Task: estimate the r2SCAN with HSE06 band edges result for zinc incorporated on the lithium sublattice in triclinic Li<sub>2</sub>W<sub>2</sub>O<sub>7</sub> in P-1, #2 (Wyckoff position 2i (0.14, 0.5, 0.77)) (remark: further charges may be stable).
Answer: (0/+1) level relative to the valence band maximum 3.67 eV and (0/+1) level's depth below the conduction band minimum 1.44 eV

Q: What does r2SCAN+rVV10 give for trigonal Cd<sub>2</sub>GeCl<sub>6</sub> in P-31m, #162?
A: The exfoliation energy normalised by in-plane area is 11.7 meV/Å², the energy of exfoliation is 50 meV per atom, the exfoliation energy E<sub>exf</sub> referenced to a more stable stacking sequence is 12.0 meV/Å² and the ionisation energy of the monolayer is 7.26 eV.

Task: estimate the r2SCAN with HSE06 band edges result for a tantalum self-interstitial in B-Ta<sub>2</sub>O<sub>5</sub> (remark: further charges may be stable).
Answer: full width at half maximum of the emission band at room temperature for hole capture at charge +3 0.61 eV

Task: estimate the r²SCAN result for a neutral aluminum-site vacancy in rhombohedral Al<sub>4</sub>B<sub>6</sub>O<sub>15</sub> in R3, #146 (Wyck. 9b, frac. coords. 0.02 0.77 0.06, Al-rich environment).
Answer: unrelaxed formation energy E<sub>f</sub> 14.51 eV and change in net magnetic moment 1 Bohr magnetons

Q: What does r2SCAN with HSE06 band edges give for tungsten incorporated on the tantalum sublattice in orthorhombic MgTa<sub>2</sub>O<sub>6</sub> in Pbcn, #60?
A: The number of unpaired electrons (q = +1) is 0.00, the number of unpaired electrons (q = 0) is 1, the number of unpaired electrons (q = -1) is 0.00, the number of unpaired electrons (q = -2) is 1 and the number of unpaired electrons (q = -3) is 0.00.

Q: What does r²SCAN give for the hexagonal Mn<sub>6</sub>Ge<sub>2</sub>B (11-20) surface in P-62m, #189 (top layer 2 Mn, then Ge<sub>2</sub>B and, on the other side, top layer Mn, then 2 Mn)?
A: The avg. surface energy γ<sub>s</sub> is 1.61 J/m² and the half the trace of the mean surface stress tensor (tensile positive) is 0.9 N/m.

Task: estimate the r2SCAN with HSE06 band edges result for nitrogen incorporated on the oxygen sublattice in mullite-type Bi<sub>2</sub>Al<sub>4</sub>O<sub>9</sub> (Wyckoff site 4g, x = 0.14, y = 0.07, z = 0) (remark: further charges may be stable).
Answer: number of unpaired electrons (q = +2) 1, number of unpaired electrons (q = 0) 1 and number of unpaired electrons (q = -1) 0.00

Task: estimate the HSE06 result for lithium incorporated on the zinc sublattice paired with lithium incorporated on the zinc sublattice in monoclinic InGaZnO<sub>4</sub> in P2/m, #10 (ordered alloy structure) (remark: the host may rearrange around Li_Zn–Li_Zn(+1); a lower state of Li_Zn–Li_Zn(+1) may be missing; shallow levels aren't counted).
Answer: highest charge state in which the defect is stable 1 e

Q: What does r²SCAN give for C on O's site next to a vacancy of O in monoclinic ZrO2 in P21/c (remark: C_O–v_O(+8) is lower with its parts further apart; the host may rearrange around C_O–v_O(+8); C_O–v_O(+8) may not be converged; C_O(+6) may not be converged)?
A: The E<sub>b</sub> (C<sub>O</sub>[+6] + V<sub>O</sub>[+2] -> (C<sub>O</sub>–V<sub>O</sub>)[+8], positive = bound) is -2.27 eV.

Q: What does r²SCAN give for the trigonal Pt<sub>2</sub>Ga<sub>3</sub> (0001) surface in P-3m1, #164 (top layer Ga, then Pt)?
A: The shift of the outer Ga atoms toward the vacuum, relative to the slab midplane is -0.06 Å.

Q: What does r2SCAN with HSE06 band edges give for dysprosium incorporated on the sodium sublattice in moskvinite-(Y) (KNa<sub>2</sub>YSi<sub>6</sub>O<sub>15</sub>) (remark: further charges may be stable; 4f levels left out)?
A: The (0/+2) level relative to the valence band maximum is 5.67 eV and the (0/+2) level's depth below the conduction band minimum is 1.04 eV.

Q: What does r2SCAN with HSE06 band edges give for Co on Ga's site in chalcopyrite AgGaSe2 in I-42d?
A: The number of unpaired electrons (q = 0) is 4 and the number of unpaired electrons (q = -1) is 3.

Task: estimate the r2SCAN with HSE06 band edges result for silicon incorporated on the nitrogen sublattice in triclinic Sr<sub>2</sub>CrN<sub>3</sub> in P-1, #2 (Wyckoff position 2i (0.31, 0.92, 0.49)).
Answer: ZPL (h⁺ capture at q = -1) 1.23 eV, d<sub>FC</sub> (hole capture, initial charge state -1) 0.32 eV, avg. phonon energy (h⁺ capture at q = -1) 64 meV, lower limit of the Huang-Rhys parameter for hole capture at q = -1 5.0, classical barrier ΔE<sub>b</sub> for non-radiative hole capture in the -1 charge state 0.64 eV and vertical emission energy for radiative hole capture by the -1 state 0.91 eV

Task: estimate the r2SCAN+rVV10 result for a random alloy of In0.233Ca0.767Te in Fm-3m.
Answer: mean nearest-neighbour In–Te distance 3.16 Å and mean nearest-neighbour Ca–Te distance 3.17 Å

Task: estimate the r²SCAN result for the cubic Mn<sub>3</sub>GaN (110) surface in Pm-3m, #221 (top layer a half-occupied layer of Mn, then MnGaN).
Answer: shift of the outer Mn atoms toward the vacuum, relative to the slab midplane -0.20 Å

Q: What does r²SCAN give for a neutral tin-site vacancy in tetragonal ZrCuSn<sub>2</sub> in P4/nmm, #129 (Wyck. 2b, frac. coords. 0.75 0.25 0.5, Sn-rich environment)?
A: The formation energy E<sub>f</sub> is 0.89 eV.

Q: What does r²SCAN give for the (100) surface of Dy2RuB6 in Pbam (ending in Dy (out of DyB) over B and DyB and, on the other side, ending in B over B (out of DyB) and B)?
A: The avg. surface energy γ<sub>s</sub> is 2.86 J/m² and the half the trace of the mean surface stress tensor (tensile positive) is 1.8 N/m.

Q: What does r2SCAN with HSE06 band edges give for O vacancy in BaAl2Sb2O7 in R32 (site 18f at -0.0 0.59 0.07, in the growth that favours it most)?
A: The defect formation energy E^f for a mid-gap Fermi level is 2.44 eV.

Q: What does r2SCAN+rVV10 give for the trigonal Sn<sub>3</sub>Te<sub>2</sub>Se (0001) surface in P-3m1, #164 (top layer a half-occupied layer of Sn, then Te, Sn and Se)?
A: The shift of the outer Sn atoms toward the vacuum, relative to the slab midplane is -0.32 Å.

Task: estimate the r²SCAN result for Co<sub>i</sub> diffusion in bulk 2H-WSe<sub>2</sub> (1+ charge state, unpaired electrons: 2) (remark: this method missed its lab check).
Answer: migration energy barrier E<sub>m</sub> within the (0 0 1) plane 0.59 eV

Task: estimate the r²SCAN result for the monoclinic NaNd<sub>2</sub>OsO<sub>6</sub> (11-3) surface in P2<sub>1</sub>/c, #14 (top layer O, then 2 O).
Answer: shift of the outer O atoms toward the vacuum, relative to the slab midplane -0.18 Å

Task: estimate the r2SCAN+rVV10 with HSE06 band edges result for a cadmium-site vacancy in orthorhombic HgCd<sub>2</sub>Te<sub>2</sub>Se in Cmc2<sub>1</sub>, #36 (remark: further charges may be stable).
Answer: (0/+2) level relative to the valence band maximum 0.10 eV, (0/+2) level's depth below the conduction band minimum 0.91 eV, (−2/0) level relative to the valence band maximum 0.46 eV and (−2/0) level's depth below the conduction band minimum 0.55 eV

Q: What does HSE06 give for the rhombohedral ordered Mg<sub>0.5</sub>Zn<sub>0.5</sub>Te<sub>0.5</sub>Se<sub>0.5</sub> (10-14) surface in R3m, #160 (top layer Zn, then TeSe, from the bulk band edges)?
A: The electron affinity (EA) is 3.05 eV.

Q: What does HSE06 give for the (11-22) surface of SrPdWO6 in P312 (ending in O over 2 O, from the bulk band edges)?
A: The electron affinity (EA) is 4.52 eV.